{"formula": "adsorbate-free W(110)", "case": "surface W atom (bonded to 10 W, and to F of the adsorbate; 0.1 Å above the adsorbate-free surface's top heavy atom; one of 7 alike) beside the adsorbed product of the step WF5* → WF4* + F* (earlier: WF6 dissociates at its bond to F), adsorbate coverage of 0.88 per nm²", "xc": "r²SCAN+rVV10", "remark": "the product may have lower forms", "shortest bond length W-W [Å]": 2.70, "longest bond length W-W [Å]": 3.22, "bond length W-F (to the adsorbate) [Å]": 2.27}